Simulation summary

Compound & Symmetry & Method & Result \\
\hline
Cu2Fe3Ti(PO4)6 & P1 & r2SCAN+U & Cu 3d PDOS at E$_F$ (states/eV/Cu atom) 0.055; Fe 3d PDOS at E$_F$ (states/eV/Fe atom) 0.091; Ti 3d PDOS at E$_F$ (states/eV/Ti atom) 0.007; P 3p PDOS at E$_F$ (states/eV/P atom) 0.002; O 2p PDOS at E$_F$ (states/eV/O atom) 0.16 \\
SrFe$_2$P$_2$ & I4/mmm, no. 139 & DFT (r2SCAN) & Sr 4d PDOS at E$_F$ (states/eV/Sr atom) 0.097; Fe 3d PDOS at E$_F$ (states/eV/Fe atom) 0.23; P 3p PDOS at E$_F$ (states/eV/P atom) 0.030 \\
Co2NiGa8 & Cmmm & DFT (r2SCAN) & Co 3d PDOS at E$_F$ (states/eV/Co atom) 0.87; Ni 3d PDOS at E$_F$ (states/eV/Ni atom) 0.59; Ga 4s PDOS at E$_F$ (states/eV/Ga atom) 0.050; Ga 4p PDOS at E$_F$ (states/eV/Ga atom) 0.31 \\
Fe$_2$CoPt & P4/mmm, no. 123 & DFT (r2SCAN) & Fe 3d PDOS at E$_F$ (states/eV/Fe atom) 0.56; Co 3d PDOS at E$_F$ (states/eV/Co atom) 0.20; Pt 5d PDOS at E$_F$ (states/eV/Pt atom) 0.19 \\
Ba$_3$Cu$_2$Al$_7$ & R-3m, no. 166 & DFT (r2SCAN) & Ba 5d PDOS at E$_F$ (states/eV/Ba atom) 0.49; Cu 3d PDOS at E$_F$ (states/eV/Cu atom) 0.097; Al 3p PDOS at E$_F$ (states/eV/Al atom) 0.39 \\
HfVN & P4/nmm & DFT (r2SCAN) & Hf 5d PDOS at E$_F$ (states/eV/Hf atom) 0.25; V 3d PDOS at E$_F$ (states/eV/V atom) 0.62; N 2p PDOS at E$_F$ (states/eV/N atom) 0.074 \\
YScGe & P-62m, no. 189 & DFT (r2SCAN) & Y 4d PDOS at E$_F$ (states/eV/Y atom) 0.39; Sc 3d PDOS at E$_F$ (states/eV/Sc atom) 0.52; Ge 4s PDOS at E$_F$ (states/eV/Ge atom) 0.007; Ge 4p PDOS at E$_F$ (states/eV/Ge atom) 0.10 \\
NbW & Cmmm & DFT (r2SCAN) & Nb 4d PDOS at E$_F$ (states/eV/Nb atom) 0.55; W 5d PDOS at E$_F$ (states/eV/W atom) 0.43 \\
La$_2$Ru$_2$GaSn & Cm, no. 8 & DFT (r2SCAN) & La 5d PDOS at E$_F$ (states/eV/La atom) 0.39; La 4f PDOS at E$_F$ (states/eV/La atom) 0.098; Ru 4d PDOS at E$_F$ (states/eV/Ru atom) 0.76; Ga 4s PDOS at E$_F$ (states/eV/Ga atom) 0.085; Ga 4p PDOS at E$_F$ (states/eV/Ga atom) 0.50; Sn 5s PDOS at E$_F$ (states/eV/Sn atom) 0.036 \\
La$_6$CoIrAu$_2$ & P2$_1$/c, no. 14 & DFT (r2SCAN) & La 5d PDOS at E$_F$ (states/eV/La atom) 1.13; La 4f PDOS at E$_F$ (states/eV/La atom) 0.11; Co 3d PDOS at E$_F$ (states/eV/Co atom) 0.38; Ir 5d PDOS at E$_F$ (states/eV/Ir atom) 0.18; Au 5d PDOS at E$_F$ (states/eV/Au atom) 0.046 \\
Mg3Pd2Au3 & Pmmm & DFT (r2SCAN) & Pd 4d PDOS at E$_F$ (states/eV/Pd atom) 0.25; Au 5d PDOS at E$_F$ (states/eV/Au atom) 0.074 \\
BaLaZn$_2$Ge$_2$ & P-3m1, no. 164 & DFT (r2SCAN) & Ba 5d PDOS at E$_F$ (states/eV/Ba atom) 0.96; La 5d PDOS at E$_F$ (states/eV/La atom) 1.33; La 4f PDOS at E$_F$ (states/eV/La atom) 0.078; Zn 3d PDOS at E$_F$ (states/eV/Zn atom) 0.008; Ge 4s PDOS at E$_F$ (states/eV/Ge atom) 0.004; Ge 4p PDOS at E$_F$ (states/eV/Ge atom) 0.14 \\
CaMgCu2Ge2 & P-3m1 & DFT (r2SCAN) & Ca 3d PDOS at E$_F$ (states/eV/Ca atom) 0.38; Cu 3d PDOS at E$_F$ (states/eV/Cu atom) 0.13; Ge 4s PDOS at E$_F$ (states/eV/Ge atom) 0.018; Ge 4p PDOS at E$_F$ (states/eV/Ge atom) 0.56 \\
Fe$_2$Rh$_3$Pt$_4$ & C2/m, no. 12 & DFT (r2SCAN) & Fe 3d PDOS at E$_F$ (states/eV/Fe atom) 0.50; Rh 4d PDOS at E$_F$ (states/eV/Rh atom) 1.32; Pt 5d PDOS at E$_F$ (states/eV/Pt atom) 0.63 \\
Na$_2$AcPaSe$_4$ & P2/m, no. 10 & r2SCAN+rVV10 & Ac 6d PDOS at E$_F$ (states/eV/Ac atom) 0.23; Ac 5f PDOS at E$_F$ (states/eV/Ac atom) 0.032; Pa 6d PDOS at E$_F$ (states/eV/Pa atom) 0.62; Pa 5f PDOS at E$_F$ (states/eV/Pa atom) 1.12; Se 4p PDOS at E$_F$ (states/eV/Se atom) 0.032 \\
Ta$_4$Mo$_3$Cr & P4/mmm, no. 123 & DFT (r2SCAN) & Ta 5d PDOS at E$_F$ (states/eV/Ta atom) 0.42; Mo 4d PDOS at E$_F$ (states/eV/Mo atom) 0.65; Cr 3d PDOS at E$_F$ (states/eV/Cr atom) 1.16 \\
Ca$_2$Ge$_2$Bi & P4/mbm, no. 127 & r2SCAN+rVV10 & Ca 3d PDOS at E$_F$ (states/eV/Ca atom) 0.13; Ge 4s PDOS at E$_F$ (states/eV/Ge atom) 0.021; Ge 4p PDOS at E$_F$ (states/eV/Ge atom) 0.22; Bi 6s PDOS at E$_F$ (states/eV/Bi atom) 0.035; Bi 6p PDOS at E$_F$ (states/eV/Bi atom) 0.17 \\
PdCu$_4$Zn$_{15}$ & P4/mmm, no. 123 & DFT (r2SCAN) & Pd 4d PDOS at E$_F$ (states/eV/Pd atom) 0.11; Cu 3d PDOS at E$_F$ (states/eV/Cu atom) 0.046; Zn 3d PDOS at E$_F$ (states/eV/Zn atom) 0.005 \\
Ca4IrCu & C2/c & DFT (r2SCAN) & Ca 3d PDOS at E$_F$ (states/eV/Ca atom) 0.37; Ir 5d PDOS at E$_F$ (states/eV/Ir atom) 0.18; Cu 3d PDOS at E$_F$ (states/eV/Cu atom) 0.037 \\
Sc$_3$MgNi$_8$ & R3m, no. 160 & DFT (r2SCAN) & Sc 3d PDOS at E$_F$ (states/eV/Sc atom) 0.34; Ni 3d PDOS at E$_F$ (states/eV/Ni atom) 0.59 \\
LaNiZnN & P4/nmm, no. 129 & DFT (r2SCAN) & La 5d PDOS at E$_F$ (states/eV/La atom) 0.16; La 4f PDOS at E$_F$ (states/eV/La atom) 0.027; Ni 3d PDOS at E$_F$ (states/eV/Ni atom) 0.27; Zn 3d PDOS at E$_F$ (states/eV/Zn atom) 0.007; N 2p PDOS at E$_F$ (states/eV/N atom) 0.088 \\
AuGaTe$_2$ & Ibam, no. 72 & r2SCAN+rVV10 & Au 5d PDOS at E$_F$ (states/eV/Au atom) 0.006; Ga 4s PDOS at E$_F$ (states/eV/Ga atom) 0.002; Ga 4p PDOS at E$_F$ (states/eV/Ga atom) 0.00; Te 5s PDOS at E$_F$ (states/eV/Te atom) 0.00; Te 5p PDOS at E$_F$ (states/eV/Te atom) 0.005 \\
Ti$_6$Zn$_5$Sn & Cmmm, no. 65 & DFT (r2SCAN) & Ti 3d PDOS at E$_F$ (states/eV/Ti atom) 0.61; Zn 3d PDOS at E$_F$ (states/eV/Zn atom) 0.011; Sn 5s PDOS at E$_F$ (states/eV/Sn atom) 0.006; Sn 5p PDOS at E$_F$ (states/eV/Sn atom) 0.098 \\
Y6Co2Ru & Immm & DFT (r2SCAN) & Y 4d PDOS at E$_F$ (states/eV/Y atom) 0.62; Co 3d PDOS at E$_F$ (states/eV/Co atom) 0.77; Ru 4d PDOS at E$_F$ (states/eV/Ru atom) 0.27 \\